Simulation summary

When GdGe39PSe8S31 (space group P1) is calculated with r2SCAN (remark: the magnetic order is undecided), the magnetic moment per atom is 0.09 μ_B/atom.
When barium zinc oxide (space group #152) is calculated with r2SCAN, the magnetic moment per atom is 0.00 μ_B/atom.
When FeBe2 (space group #194) is calculated with r2SCAN, the magnetic moment per atom is 0.72 μ_B/atom.
We ran r2SCAN on Ca2TaN3 (space group Cmc21) and found that its magnetic moment per atom is 0.00 μ_B/atom.
When La6Ac2O10NF (space group Pm) is calculated with r2SCAN, the magnetic moment per atom is 0.00 μ_B/atom.
We ran r2SCAN on Mg4Ag11Be (space group #38) and found that its magnetic moment per atom is 0.00 μ_B/atom.
When Ni3Ir2Zn4GeSb (space group P3m1) is calculated with r2SCAN (remark: the magnetic order is undecided), the magnetic moment per atom is 0.00 μ_B/atom.
When palladium ditelluride (space group #58) is calculated with r2SCAN, the magnetic moment per atom is 0.00 μ_B/atom.
When RbFeSe2 (space group C2/c) is calculated with r2SCAN+rVV10, the magnetic moment per atom is 0.00 μ_B/atom.
We ran r2SCAN on Li2Cu2HgZnSn2S8 (space group #81) and found that its magnetic moment per atom is 0.00 μ_B/atom.
When Cs2GaAlSe3S (space group #15) is calculated with r2SCAN, the magnetic moment per atom is 0.00 μ_B/atom.
When Hf3Ta2N6 (space group #164) is calculated with r2SCAN, the magnetic moment per atom is 0.00 μ_B/atom.
We ran r2SCAN+rVV10 on aluminium metaborate (space group #194) and found that its magnetic moment per atom is 0.00 μ_B/atom.
We ran r2SCAN+rVV10 on CsY3Ga2Te4 (space group P2/m) and found that its magnetic moment per atom is 0.00 μ_B/atom.
When Li6MgO4 (space group #227) is calculated with r2SCAN, the magnetic moment per atom is 0.00 μ_B/atom.
When K3MoO4(OH) (space group #62) is calculated with HSE06, the magnetic moment per atom is 0.00 μ_B/atom.